Computed values

| Crystal | Space group | Functional | Volume [Å³ per atom] |
|---|---|---|---|
| RbInAl2I8 | P-3 | r2SCAN+rVV10 | 43.9 |